{"compound": "Sn/Ru(0001) (single adatom, 1 ML H in fcc hollows)", "method": "transition-state theory on r2SCAN+rVV10", "remark": "this method missed its lab check on barriers", "hopping rate per path in the easiest direction at 25 °C [s⁻¹]": 17, "hopping rate per path in the easiest direction at 100 °C [s⁻¹]": 3200, "hopping rate per path in the easiest direction at 250 °C [s⁻¹]": 1.2e+06, "hopping rate per path in the easiest direction at 400 °C [s⁻¹]": 3.4e+07}
{"compound": "(Sc + P)-doped rutile TiO2 (16-f.u. cell, Ti sites substituted with 1 Sc and 1 P)", "system": "most favourable arrangement found, vanishing stress tensor, Fmm2", "method": "r2SCAN+rVV10", "remark": "not checked against measurements", "O weight at the valence band maximum (VBM)": 0.97, "normalized projection of the CBM onto Ti atoms": 0.95, "normalized projection of the CBM onto O atoms": 0.05}
{"compound": "Cl/ZrN(100) with 1.2 Cl atoms nm⁻² adsorbed on the originally clean surface", "system": "reaction 1/2 Cl2(g) → Cl(surface), periodic surface cell, 0.84 nm² in area", "method": "RPBE//r2SCAN+rVV10", "remark": "not checked against measurements", "mean reaction energy between zero coverage and this coverage [eV]": -2.94}
{"compound": "substitutional Ti on the W site in amorphous W39Si23N38", "system": "site average", "method": "RPBE on r2SCAN geometries", "remark": "not checked against measurements; a learned potential made the glass", "substitution energy relative to bulk Ti and bulk W [eV]": -1.96}
{"compound": "aqueous-phase reaction of the HF2⁻ anion with the cyclic silicon nitride cluster SiF2NH(SiH2NH)3 that breaks the Si–N bond of SiF2-NH", "system": "3 additional explicit water molecules, 1 M etchant, associative pathway, not the lowest path found", "method": "LC-ωPBE-D3(BJ)/SMD//B3LYP-D4", "remark": "this method missed its lab check; ωB97M-V's Si-N barriers are far below those from measured etch rates", "activation free energy at 25 °C (largest rise from the reactants or any earlier minimum) [kJ mol⁻¹]": 37.2}
{"compound": "wurtzite gallium(III) nitride", "space_group": "P63mc", "system": "pair made of gallium-site germanium and gallium-site lithium, charge 0, spin 1/2, about Cs symmetry, nucleus: N with 4 Ga at 1.95 Å, 2.99 Å from the atom with the most spin", "method": "r2SCAN on HSE06 geometries", "¹⁴N nuclear quadrupole coupling constant [MHz]": 0.31, "net spin within the atom's Voronoi cell [electrons]": 0.051}
{"compound": "outward hopping of H atoms at the Al-terminated (001) facet of θ-CuAl2", "system": "1.4 H atoms/nm², from the lowest-energy site at a depth of 2.15–5 Å to the lowest-energy site within 2.15 Å below the surface", "method": "r2SCAN+rVV10 on rescaled rev-vdW-DF2 geometries", "remark": "not checked against measurements", "overall barrier height excluding zero-point energy [eV]": 0.31}
{"compound": "monoclinic hafnium dioxide", "space_group": "P21/c", "system": "pair made of hafnium-site tantalum and hafnium-site yttrium, charge -1, spin 1/2, about C1 symmetry, nucleus: Hf with 7 O at 2.04 to 2.24 Å, 3.41 Å from the atom with the most spin", "method": "HSE06 hybrid DFT", "remark": "hardly checked against measurements for such a metal; the isotropic part lacks core polarization", "isotropic component of the ¹⁷⁷Hf hyperfine tensor [MHz]": 20.8, "¹⁷⁷Hf anisotropic hyperfine parameter b (A∥ = a + 2b) [MHz]": -0.38}
{"compound": "adsorbed Cl on O-precovered (7.6 nm⁻²) Ni-terminated δ-Ni2Si(100) (cell axes ordered b < a < c)", "system": "slab area 1.05 × 10⁻¹⁴ cm² per cell", "method": "r2SCAN+rVV10//rev-vdW-DF2", "remark": "the same calculation in rev-vdW-DF2 missed its lab check on clean surfaces; the surface itself rearranges; the layer has a lower arrangement that the search missed; may include a further rebuilding of the surface", "E_ads (negative if bound) [eV]": -3.71}
{"compound": "4-layer GaS slab in the AbbA/CaaC/AbbA/BccB stacking order", "system": "atomic planes listed from the bottom, A/B/C for anions and a/b/c for cations", "method": "DFT-LDA", "remark": "not checked against measurements", "difference in mean electrostatic potential at the atomic sites (layer 2 minus layer 1, counted from the bottom) [mV]": 29.9, "difference in mean electrostatic potential at the atomic sites (layer 3 minus layer 2, counted from the bottom) [mV]": -23.9, "difference in mean electrostatic potential at the atomic sites (layer 4 minus layer 3, counted from the bottom) [mV]": -29.3}
{"compound": "amorphous In-Ga-Zn oxide (In:Ga:Zn = 2:1:2)", "system": "Zn atom (bonded to 5 O; to 4 O without the defect; 3.91 Å from the defect) at interstitial H (charge -1; as H on metal; nearest metals Ga at 1.7 Å, In at 1.8 Å, Zn at 3.0 Å, In at 3.0 Å and Zn at 3.1 Å)", "method": "r2SCAN meta-GGA", "remark": "such values missed their lab check; a learned potential made the glass; usually not the lowest form at this charge; includes a lasting rearrangement of the glass", "⁶⁷Zn NMR quadrupolar coupling parameter C_Q [MHz]": -26.8, "EFG asymmetry parameter η": 0.85}
{"compound": "MgO", "space_group": "Fm-3m", "system": "Zn migration by the interstitial mechanism, path: the lowest for long-range travel, charge 0", "method": "DFT (PBEsol)", "remark": "not checked against measurements", "minimum eigenvalue of ΔPij = Pij(saddle) − ⟨Pij(ground state)⟩, averaged over orientations, P being the elastic dipole tensor (positive for expansion) [eV]": -4.9, "middle principal value of the elastic dipole difference between the transition state and the orientational average of the ground state, positive for expansion [eV]": -0.3, "largest principal value of the saddle-point elastic dipole tensor relative to the orientationally averaged ground-state dipole tensor (positive for lattice expansion) [eV]": 14.1}
{"compound": "alpha-Al2O3", "space_group": "R-3c", "system": "W on Al's site, net spin 0 μB at charge -3 and 1 μB at charge -4", "method": "HISS", "remark": "one charge is never the lowest (negative U); an unsure charge correction; a lower state was found; such values missed their lab check", "vertical photoionization energy for electron emission from charge state -4 [eV]": 3.23, "vertical optical emission energy, defect to valence band, charge -4 before capture [eV]": 6.22}
{"compound": "a-GaZnO (Ga:Zn = 5:1)", "system": "O atom (bonded to 3 Ga; 3.28 Å from the defect) at interstitial H (charge +1; as a hydroxyl; nearest metals Ga at 2.3 Å, Zn at 2.3 Å, Ga at 2.7 Å, Ga at 3.0 Å and Ga at 3.6 Å)", "method": "r2SCAN meta-GGA", "remark": "such values missed their lab check; a learned potential made the glass", "NQCC C_Q for ¹⁷O [MHz]": 5.43, "EFG asymmetry parameter η": 0.21}
{"compound": "Sn-doped BAs (F-43m, 5.7×10²⁰ cm⁻³, 1.56% of B sites substituted)", "system": "periodic charge-neutral doping, pristine r2SCAN lattice constants, SOC not included", "method": "LAK on r2SCAN geometries", "remark": "not checked against measurements", "Fermi energy above the conduction band edge for jellium doping of the pure host to the same electron density [eV]": 0.192}
{"compound": "a-InGaO (In:Ga = 1:5)", "system": "O atom (bonded to 3 Ga; to 4 Ga without the defect; 2.50 Å from the defect) at interstitial H (charge -1; as a hydroxyl; nearest metals Ga at 2.5 Å, Ga at 2.5 Å, Ga at 2.6 Å, Ga at 2.6 Å and Ga at 3.0 Å)", "method": "r2SCAN meta-GGA", "remark": "such values missed their lab check; a learned potential made the glass; metals trap two of the electrons, and in HSE06 such forms are almost never as stable as charge +1", "NQCC C_Q for ¹⁷O [MHz]": 4.53, "EFG asymmetry parameter η": 0.39}
{"compound": "oxygen-vacancy–hydrogen complex near the interface of an amorphous HfO2 film on amorphous Al2O3", "system": "0.9 Å deep in a-Al2O3, measured from interface 1", "method": "r2SCAN meta-GGA", "remark": "one site in one model; not checked against measurements", "dissociation energy for release of a free H atom, defect charge q = +1 in both initial and final states [eV]": 3.97, "dissociation energy for release of a free H atom, defect charge q = 0 in both initial and final states [eV]": 2.43}
{"compound": "the aqueous cleavage of the Si-O bond of Si(C6H5)(OH)2-OSiH3 (a cluster model of a low-k film or a silane's monolayer) by HF with H3O⁺", "system": "3 further explicit waters, etchant at 1 mol/L, its parts already together, associative path", "method": "ωB97M-V/SMD//B3LYP-D4", "remark": "this method missed its lab check", "ΔE_elec of the adduct intermediate Int3 vs. separated reactants [kJ mol⁻¹]": -48.7, "electronic energy change from the isolated reactants to the fourth TS (cleavage of the silicon–oxygen bond) [kJ mol⁻¹]": -43.5, "product complex (PC) electronic energy relative to infinitely separated reactants [kJ mol⁻¹]": -68.2}
{"compound": "diamond(001)-(2×1):H", "system": "neutral S atom on C's site, slab model with a 1.01 nm² lateral cell", "method": "r2SCAN+rVV10", "remark": "a carrier lies partly on the slab's underside", "net Bader charge on the S atom in the outermost atomic layer [e]": 0.37, "Bader charge of the S atom (in the third atomic layer (between the dimer rows)) [e]": 0.49, "Bader charge of the S atom (in the fourth atomic layer (between the dimer rows)) [e]": 0.55, "Bader charge of the S atom (in the top atomic layer, without that site's H) [e]": 0.03}
{"compound": "α-germanium", "system": "pair made of a substitutional sulfur impurity and a substitutional tin impurity, total magnetic moment 0 μB for q = +2 and 1 μB for q = +1", "method": "HSE06 hybrid DFT", "mass-weighted atomic displacement between the relaxed +2 and +1 charge states [amu^½ Å]": 1.16, "maximum ionic displacement between the +2 and +1 charge states [Å]": 0.04}
{"compound": "the aqueous cleavage of the Si-Si bond of SiH2F-SiH3 (a cluster model of silicon) by HF with H3O⁺", "system": "3 further explicit waters, etchant at 1 mol/L, its parts already together, associative path", "method": "ωB97M-V/SMD//B3LYP-D4", "remark": "this method missed its lab check; the change with temperature is unreliable", "activation free energy at 80 °C (largest rise from the reactants or any earlier minimum) [kJ mol⁻¹]": 125.1, "log10 of the per-bond transition state theory rate in s⁻¹ at 80 °C with 1 M preformed etchant complex": -5.6}
{"compound": "gaseous CHF2CN", "system": "name: difluoroacetonitrile", "method": "binary-encounter-Bethe (BEB) theory on G0W0 levels//ωB97X-D3(BJ)", "remark": "not checked against measurements", "electron-impact ionisation rate coefficient for Maxwellian electrons at kT = 2 eV [m³/s]": 2.8e-17, "electron-impact ionisation rate coefficient for Maxwellian electrons at kT = 3 eV [m³/s]": 4.2e-16, "electron-impact ionisation rate coefficient for Maxwellian electrons at kT = 5 eV [m³/s]": 4.4e-15, "electron-impact ionisation rate coefficient for Maxwellian electrons at kT = 10 eV [m³/s]": 3.3e-14}
{"compound": "low-cristobalite SiO2(101) (single-silanol coverage: 4.9 nm⁻²)", "system": "band of the bend of OH bonded to Hf and Si (the higher in wavenumber of 2 such; one mode per cell) at the reacting site after the step Ta-O-H* + HfCl4 → Ta-O-HfCl3* + HCl (earlier: TaCl5 binds at O-H and loses Cl as HCl, then H2O replaces the grafted group's Cl with OH, releasing HCl (four times)), computational cell 1.6 nm² in area", "method": "r2SCAN+rVV10", "remark": "not checked against measurements; the product may have lower forms", "infrared band strength per cell for out-of-plane polarisation [km/mol]": 160}
{"compound": "the reaction AlHCl2* → AlHCl* + Cl* on Al-terminated D023-ZrAl3(110)", "method": "harmonic transition-state theory on optB88-vdW//rev-vdW-DF2", "remark": "the same calculation in rev-vdW-DF2 missed its lab check on barriers", "decadic logarithm of the forward rate coefficient in s⁻¹ at 200 °C": 9.8, "decadic logarithm of the forward rate coefficient in s⁻¹ at 300 °C": 10.4, "decadic logarithm of the forward rate coefficient in s⁻¹ at 400 °C": 10.7, "log10 of the reverse reaction rate per site in s⁻¹ at unit coverages and 300 °C": 11.2, "log10 of the reactive sticking coefficient at 300 °C": 0.0}